First-principles data

Q: What does HSE06 ΔSCF on r²SCAN geometries give for the complex formed by N substituting for O and Nb substituting for Hf in monoclinic HfO2 (P21/c, no. 14) (charge 0, on the O site with 4 Hf at 2.14 to 2.25 Å, atom: N with 1 Nb at 1.94 Å and 3 Hf at 2.19 to 2.27 Å, part of the defect) (remark: such values missed their lab check)?
A: The core-level N 1s binding-energy shift (relative to N on O's site at charge -1) is 0.79 eV.